Computed values

According to r2SCAN, hexagonal AuSnSr (#194) has a ρ_calc of 7.918 g/cm³, an average nearest-neighbor distance ⟨d_NN⟩ of 2.987 angstrom, an a-axis length of 4.735 angstrom, a cell length c of 8.713 angstrom and a mean bond length between the Sr site and its 12 nearest neighbours of 3.495 angstrom. According to r2SCAN, CaTlSbBr2F4 (C2) has a ρ_calc of 4.516 g/cm³, an average nearest-neighbor distance ⟨d_NN⟩ of 2.420 angstrom, an a-axis length of 6.406 angstrom, a cell length b of 11.12 angstrom, a cell length c of 6.277 angstrom and an angle β between the conventional lattice vectors a and c of 98.17 deg. At the r2SCAN level, monoclinic PbPd5 (#12) shows a ρ_calc of 12.68 g/cm³, an average nearest-neighbor distance ⟨d_NN⟩ of 2.815 angstrom, an a-axis length of 4.904 angstrom, a cell length b of 8.581 angstrom, a cell length c of 4.861 angstrom and an angle β between the conventional lattice vectors a and c of 108.8 deg. At the r2SCAN level, InBNAs (R3m) shows a ρ_calc of 5.971 g/cm³, an average nearest-neighbor distance ⟨d_NN⟩ of 1.949 angstrom, an a-axis length of 3.106 angstrom, a cell length c of 42.86 angstrom and a mean first-shell distance ⟨R⟩ for the B site of 1.812 angstrom. At the r2SCAN level, tetragonal CuNi5 (#123) shows a ρ_calc of 9.277 g/cm³, an average nearest-neighbor distance ⟨d_NN⟩ of 2.449 angstrom, an a-axis length of 2.467 angstrom, a cell length c of 10.50 angstrom and a mean bond length between the Cu site and its 12 nearest neighbours of 2.496 angstrom. At the r2SCAN level, ZrMo3B4 (Pmm2) shows a ρ_calc of 7.964 g/cm³, an average nearest-neighbor distance ⟨d_NN⟩ of 2.097 angstrom, an a-axis length of 3.120 angstrom, a cell length b of 3.219 angstrom, a cell length c of 8.768 angstrom and a mean first-shell distance ⟨R⟩ for the Mo site of 2.362 angstrom. According to r²SCAN+D3(BJ), rhombohedral S3Se3Sn2V (#146) has a ρ_calc of 4.971 g/cm³, an average nearest-neighbor distance ⟨d_NN⟩ of 2.473 angstrom, an a-axis length of 6.408 angstrom, a cell length c of 17.51 angstrom and a mean bond length between the V site and its 3 nearest neighbours of 2.263 angstrom. According to r2SCAN, monoclinic Al4HfZr3 (#8) has a ρ_calc of 5.990 g/cm³, an average nearest-neighbor distance ⟨d_NN⟩ of 2.757 angstrom, an a-axis length of 6.679 angstrom, a cell length b of 8.549 angstrom, a cell length c of 5.687 angstrom and an angle β between the conventional lattice vectors a and c of 107.0 deg. At the r2SCAN level, tetragonal CsMgSb (#129) shows a ρ_calc of 4.204 g/cm³, an average nearest-neighbor distance ⟨d_NN⟩ of 3.243 angstrom, an a-axis length of 4.945 angstrom, a cell length c of 9.014 angstrom and a mean bond length between the Cs site and its 9 nearest neighbours of 3.979 angstrom. Experiment gives AgInSe2 (chalcopyrite, I-42d) a density of 5.81 g/cm³ (X-ray). According to HSE06, monoclinic AgInSe2 (silver indium selenide) (#12) has a ρ_calc of 5.655 g/cm³, an average nearest-neighbor distance ⟨d_NN⟩ of 2.544 angstrom and an average distance from In to its 6 nearest neighbors of 2.753 angstrom. At the r2SCAN level, cubic CCdSc3 (#221) shows a ρ_calc of 4.564 g/cm³, an average nearest-neighbor distance ⟨d_NN⟩ of 2.465 angstrom, an a-axis length of 4.552 angstrom and a mean bond length between the C site and its 6 nearest neighbours of 2.276 angstrom. According to r2SCAN, BaMgCu2 (R-3m) has a ρ_calc of 4.824 g/cm³, an average nearest-neighbor distance ⟨d_NN⟩ of 2.763 angstrom, an a-axis length of 4.540 angstrom, a cell length c of 16.70 angstrom and a mean bond length between the Cu site and its 10 nearest neighbours of 2.993 angstrom. According to r2SCAN, monoclinic AgBaNaS2SnTe2 (#5) has a ρ_calc of 4.870 g/cm³, an average nearest-neighbor distance ⟨d_NN⟩ of 2.685 angstrom, an a-axis length of 10.04 angstrom, a cell length b of 8.504 angstrom, a cell length c of 7.418 angstrom and an angle β between the conventional lattice vectors a and c of 130.5 deg. At the r2SCAN level, monoclinic Pb6S3Se2 (#5) shows a ρ_calc of 7.816 g/cm³, an average nearest-neighbor distance ⟨d_NN⟩ of 2.959 angstrom, an a-axis length of 7.303 angstrom, a cell length b of 12.56 angstrom, a cell length c of 7.352 angstrom and an angle β between the conventional lattice vectors a and c of 109.4 deg. At the PBEsol level, LaZnSi (P63/mmc) shows a ρ_calc of 5.920 g/cm³, an average nearest-neighbor distance ⟨d_NN⟩ of 2.685 angstrom, an a-axis length of 4.174 angstrom, a cell length c of 8.639 angstrom and a mean bond length between the La site and its 12 nearest neighbours of 3.236 angstrom. According to PBEsol, LaAlSi (P-6m2) has a ρ_calc of 4.824 g/cm³, an average nearest-neighbor distance ⟨d_NN⟩ of 2.716 angstrom, an a-axis length of 4.236 angstrom, a cell length c of 4.296 angstrom and a mean bond length between the Si site and its 3 nearest neighbours of 2.446 angstrom.